With r2SCAN meta-GGA, we obtain for rhombohedral BaMg3(CO3)4 [R32, rhombohedral] an average Bader volume of Ba of 21.6 Å3, an average Bader volume of Mg of 4.8 Å3, an average Bader volume of C of 3.0 Å3 and an average Bader volume of O of 14.2 Å3.

With r2SCAN+U, we obtain for orthorhombic CeY2PuO8 [Pmmm, orthorhombic] an average Bader volume of Ce of 15.0 Å3, an average Bader volume of Y of 11.8 Å3, an average Bader volume of Pu of 13.5 Å3 and an average Bader volume of O of 12.6 Å3.